First-principles data

With r2SCAN ΔSCF on r2SCAN+rVV10 geometries, we obtain for an O atom (in C2H6ClO3Si; bonded to 2 O) of the adsorbed product of the step O-SiMe2Cl* + O3 → O-SiMeCl(OOOMe)* (earlier: SiMe2Cl2 binds at O-H and loses Cl as HCl) on OH-terminated α-cristobalite SiO2(101) bearing 4.9 single Si–OH groups per square nanometer (surface coverage 0.61 nm⁻²) (remark: not checked against measurements; the product may have lower forms; less sure, as electrons probably drifted into a level that the hole pulls down) an O 1s chemical shift relative to O with 2 O neighbors in gas-phase O3 of -6.37 eV and a screening contribution to the O 1s CLS vs. O bonded to 2 O in gas-phase O3 of -2.22 eV.

With ωB97M-V/SMD//B3LYP-D4, we obtain for the aqueous cleavage of the Si-N bond of Si(OSiH3)2(NH2)-NHSiH3 (a cluster model of silicon oxynitride) by H2F3⁻ (3 further explicit waters, etchant at 1 mol/L, associative path) (remark: this method missed its lab check; in ωB97M-V/SMD it lies below a neighboring minimum, so is no barrier from that side) a free energy of the hydrogen-transfer transition state TS2 with respect to the isolated reactants at 25 °C of -19.1 kJ/mol.

With harmonic transition-state theory on optB88-vdW//rev-vdW-DF2, we obtain for the reaction MoHCp(CO)3* → MoH(cyclo[CCHCHCHCH])(CO)3* + H* on Mo(110) (remark: the same calculation in rev-vdW-DF2 missed its lab check on barriers; an adsorbate's ring lies on the surface, and has nearly left its metal; a much lower path may exist; it probably has a faster way to split) a lg(k_rev/s⁻¹) at 300 °C, site-normalised, unit coverages of -2.8.

With r2SCAN, we obtain for La on Hf's site next to P on Si's site in HfSiO4 (space group I41/amd) (charge 0) (remark: such values missed their lab check) a Si 2p binding energy shift relative to defect-free bulk in the initial-state approximation (single atom 4.6 Å from the defect centre) of -0.27 eV.

With r2SCAN on HSE06 geometries, we obtain for the Ir_In defect in cubic In2O3 (charge +2, spin 1, on the In site with 6 O at a mean 2.18 Å, about Ci symmetry, nucleus: O with 4 In at 2.10 to 2.28 Å, 4.01 Å from the atom with the most spin, mean of 2 alike) (remark: in a test radical the isotropic part was over 25% off the all-electron value) a ¹⁷O isotropic hyperfine coupling constant of -5.03 MHz and an anisotropic ¹⁷O hyperfine coupling constant b (A∥ = a + 2b) of -1.48 MHz.

With one-shot HSE06 on r2SCAN+rVV10 orbitals and geometries, we obtain for an unsupported 6-cation-layer slab model of the brookite TiO2 (111) surface (indexing cell: 9.2 × 5.4 × 5.1 Å, adsorbates: none) (remark: not checked against measurements; the k-mesh can miss a band edge) an E_vac − E_VBM averaged over both surfaces of 8.29 eV.

Calculations on a substrate-free ZrO2 film with a thickness of 6 cation layers, cut parallel to the (111) plane of the polar Pca21 crystal (polar c axis, 1×2 cell, 2 OH⁻ on the P+ face and 2 H⁺ on the P− face, 2 La_Zr + 1 V_O per 92 Å² cell, La in the outermost cation layer of the P− face) with r2SCAN+rVV10 (remark: this method missed its lab check; includes a lasting rearrangement of the host) yield a ΔE_seg referenced to the film's central layers (negative if exothermic) of -1.593 eV per La.

Calculations on the (Cu_i–Si_Hf) defect complex in monoclinic HfO2 (space group P21/c, No. 14) (charge 0, spin 1/2, about C1 symmetry, nucleus: O with 1 Cu at 2.02 Å and 3 Hf at 2.13 to 2.22 Å, 2.02 Å from the atom with the most spin) with PBEsol on HSE06 geometries yield a ¹⁷O isotropic hyperfine coupling constant of -34.3 MHz, an anisotropic ¹⁷O hyperfine coupling constant b (A∥ = a + 2b) of -8.35 MHz, a ¹⁷O quadrupolar coupling constant C_Q of -1.56 MHz and a site spin magnetisation (Voronoi-cell integration) of 0.057 electrons.